DFT results

Calculations on Ca on Hf's site in monoclinic HfO2 (P21/c) (net spin 1 μB at charge -1 and 0 μB at charge -2) with HISS + one-dimensional multiphonon theory with HSE06 coupling (remark: one charge is never the lowest (negative U); the host also self-traps holes; from an extrapolated curve; near or past the s-wave limit, so it only shows fast capture; such values missed their lab check badly, and real capture can be far faster) yield a direct multiphonon hole capture cross-section at 300 K, charge state -2 of 3.5e-12 cm².